First-principles data

Task: estimate the r2SCAN result for a substitutional In impurity at the Ta site (In_Ta) in θ-TaN in P-6m2, #187 (remark: not checked against measurements).
Answer: V_rel 4.4 Å³, rate of change of formation energy with (001) in-plane biaxial tensile strain -133 meV/% and strain derivative of the defect formation energy under uniaxial tension along [100] -47 meV/%

Q: What does HSE06 ΔSCF give for an O atom (bonded to 3 Si at 1.80 to 1.86 Å; 4.7 Å from the defect's centre; 4.7 Å into the amorphous SiO2 from the interface) at an O vacancy (charge +2; 4.6 Å into the amorphous SiO2 from the interface) in a stack of Hf0.5Zr0.5O2 (orthorhombic, (100) orientation) on SiO2 (amorphous) (remark: atoms' shifts narrowly missed their lab check; one small model of the interface; the alloy is an ordered stand-in; atoms move off their sites; not converged with the cell's size)?
A: The change in the same atom's O 1s binding energy on introducing the defect is 2.71 eV.

Task: estimate the RPBE result for silver diffusion along the Σ5 (310)[001] symmetric tilt grain boundary in fcc copper (remark: the same calculation in r2SCAN missed its lab check).
Answer: segregation energy referenced to the solute's lowest-energy site in bulk Cu (negative values favor segregation) -0.66 eV

Task: estimate the r2SCAN+rVV10 on rescaled rev-vdW-DF2 geometries result for W_Mo in MoSi2(112) (tetragonal, Si-terminated, site depth 5.0 Å) (remark: the same calculation in rev-vdW-DF2 missed its lab check on pure metals).
Answer: substitutional energy of W at the Mo site (μ_W and μ_Mo from the pure solids) 0.49 eV

Q: What does r2SCAN on HSE06 geometries give for Sb on N's site in wurtzite GaN in P63mc (charge +2, spin 1, about C1 symmetry, nucleus: Sb with 4 Ga at 2.44 to 2.55 Å, part of the defect and with the most spin) (remark: the ground state is unsure)?
A: The C_Q(¹²¹Sb) is 670 MHz and the Voronoi spin population of the atom is 0.774 electrons.

Task: estimate the ωB97M-V//ωB97X-D3(BJ) result for the electron-induced dipolar dissociation of gaseous TeOF into O⁻ and TeF⁺ (remark: not checked against measurements).
Answer: 0 K thermochemical threshold energy 11.48 eV

Q: What does B2GP-PLYP-D3(BJ)//ωB97X-D3(BJ) give for the gas-phase dissociative ionization e⁻ + CuCl(vtms) → CuCl + SiMe3(vinyl)⁺ + 2 e⁻ (vtms: vinyltrimethylsilane) (remark: not checked against measurements)?
A: The 0 K thermochemical threshold energy is 11.11 eV.

Q: What does RPBE//rev-vdW-DF2 give for PF2O(a) → PF2(a) + O(a) on the Co(0001) facet (remark: not checked against measurements)?
A: The reaction energy E_rxn, non-interacting separate adsorbates is 0.24 eV.

Q: What does PBEsol on rescaled r2SCAN geometries give for a free-standing 0.92 nm thick (111) film of CoSi2 in Fm-3m (9 atomic layers, both faces Si-terminated and cut 0.77 Å above the next Co layer, 300 K, current along [10-1]) (remark: not checked against measurements)?
A: The width-normalised ballistic conductance for a chemical potential shift of -0.2 eV is 12.5 G₀/nm, the width-normalised ballistic conductance for a chemical potential shift of -0.1 eV is 12.5 G₀/nm, the width-normalised ballistic conductance for a chemical potential shift of +0.1 eV is 9.80 G₀/nm and the width-normalised ballistic conductance for a chemical potential shift of +0.2 eV is 7.65 G₀/nm.

Task: estimate the rev-vdW-DF2//r2SCAN+rVV10 result for the reaction AlHMe2 → C2H6Al* + H* (by C-H scission, on the surface's metal atoms; AlHMe2 = hydridodimethylaluminium) on bare TiN(100) slab (lateral cell area: 1.16 nm²) (remark: r2SCAN+rVV10 missed its lab check on barriers).
Answer: barrier height measured from the adsorbed state 1.84 eV and apparent barrier (transition state vs. separated reactants) -0.39 eV

Q: What does LAK ΔSCF on r2SCAN geometries give for an O atom (neighbours Zn at 1.93 Å (which has 4 O), Zn at 1.97 Å (3 O), In at 2.01 Å (4 O); 2.52 Å from the defect) at an O vacancy holding one H (charge -1; as H on metal; the missing O was bonded to 2 In, 1 Ga and 1 Zn; nearest metals Zn at 1.8 Å, In at 1.8 Å, Ga at 1.9 Å, In at 2.7 Å and Ga at 3.3 Å) in InGaZnO4 quenched into the amorphous state at 270 K ps⁻¹ (remark: not checked against measurements; a learned potential made the glass; it may ionize in a larger cell; metals trap two of the electrons, and in HSE06 such forms are almost never as stable as charge +1; includes a lasting rearrangement of the glass; without the cell's charged background, about 0.2 eV higher per unit of positive charge)?
A: The E_B(O 1s) − ⟨E_B(O 1s, defect-free film)⟩ is -0.46 eV.

Task: estimate the r2SCAN result for a Ga atom (bonded to 5 O; 3.43 Å from the defect) at interstitial H (charge -1; as H on metal; nearest metals In at 1.9 Å, In at 2.0 Å, Ga at 2.6 Å, In at 2.9 Å and Ga at 3.4 Å) in amorphous In-Ga oxide (In:Ga = 1:1) (remark: not checked against measurements; a learned potential made the glass; usually not the lowest form at this charge; includes a lasting rearrangement of the glass; without the cell's charged background, about 0.2 eV higher per unit of positive charge; with the core hole its sign may differ).
Answer: initial-state ΔBE(Ga 1s) vs. the Ga mean in the defect-free film -0.03 eV and initial-state ΔBE(Ga 1s) vs. the same atom without the defect 0.00 eV